DFT results

crystal  space group  functional  remark  volume per atom [Å^3/atom]
V8Au  No. 139  MACE-MPA-0 (machine-learned potential)  -  13.8
V3MoMn4  No. 47  DFT (PBEsol)  -  11.9
PbCl3  No. 225  DFT (PBEsol)  -  37.6
TaMo2WSe8  No. 25  r2SCAN+D3(BJ)  -  20.8
Al2Se2Te  No. 109  PET-OMAD-S+D3(BJ) (machine-learned potential)  -  26.2
ordered Sr0.5Ca0.5AuGa  No. 164  PET-MAD-S 1.6 (machine-learned potential)  -  23.4
Rb2MnHgCl6  No. 148  DFT (PBEsol)  not the ground state  26.4
TiCr2MnO8  No. 8  DFT (PBEsol)  -  11.0
Sn4Ge6SiC  No. 8  DFT (r2SCAN)  -  24.0
KHfO3  C2/m  DFT (r2SCAN)  -  14.2
As4O2Se3S  No. 8  HSE06+D3  -  20.7
Ag4Al7  No. 12  EAM (force field)  -  16.7